Task: estimate the PBE result for Hf2NSe (space group Pmm2).
Answer: calculated bandgap 0.00 eV

Task: estimate the PBEsol result for Ca3In (space group Fm-3m) (+1.5% biaxial strain parallel to (111), zero out-of-plane strain) (remark: without LO-TO splitting).
Answer: top zone-centre optical mode 184 1/cm

Q: What does r2SCAN give for V12AlSn3 (space group Pmmm)?
A: The a is 4.914 angstrom, the cell parameter along the b axis is 4.933 angstrom, the c-axis lattice parameter is 9.726 angstrom, the calculated density is 7.004 g/cm³, the mean nearest-neighbour distance is 2.477 angstrom and the shortest Al–X distance (X in the first shell) is 2.643 angstrom.

Task: estimate the revPBE+D3(BJ) result for trigonal Te.
Answer: lowest Γ-point phonon frequency excluding acoustic modes (imaginary reported as negative) 78.98 1/cm

Task: estimate the PBE result for Sc2Ru3Ni3C2 (space group P-4m2).
Answer: volume per atom 12.6 Å³ per atom

Task: estimate the PBE result for SrLaFe2O6 (space group P4/mmm) (alternating spin-up and spin-down (001) planes).
Answer: net magnetic moment μ 0.00 μB/atom

Task: estimate the r2SCAN+D3(BJ) result for ordered In0.5Al0.5Sb (space group P-4m2).
Answer: volume per atom 31.7 Å³ per atom

Task: estimate the r2SCAN result for Co2Sn3O8 (space group R-3m).
Answer: largest atomic spin magnetic moment 2.610 μ_B

Q: What does PBEsol give for NbZr3O8 (space group R-3m) (remark: doubtful)?
A: The density of states within about 0.4 eV of the Fermi energy is 0.320 states/eV per atom.

Task: estimate the r2SCAN result for CuAlTi2O6 (space group R3) ((0001) in-plane biaxial strain of -0.75%) (remark: doubtful).
Answer: static dielectric constant 25.3

Task: estimate the LDA result for ZnSnO2 (space group I4mm).
Answer: volume per atom 15.2 Å³ per atom

Task: estimate the CHGNet 0.3.0 (machine-learned potential) result for austenite (Fe) (remark: not the ground state).
Answer: elastic stiffness constant C11 30.84 GPa, elastic stiffness constant C12 52.33 GPa and elastic stiffness constant C44 67.39 GPa
Experiment gives Fe (Fm-3m) a C11 of 154 GPa (fcc, 1428 K), a C12 of 122 GPa (γ (fcc), single crystal, 1428 K, adiabatic, approximate) and a C44 of 77 GPa (γ (fcc), single crystal, 1428 K, adiabatic, approximate).